PBEsol run on SrLaAuSTe2 (Cmcm), -0.8% biaxial strain in the (001) plane finished: lowest Γ-point phonon frequency excluding acoustic modes (imaginary reported as negative) = 32.78 cm^-1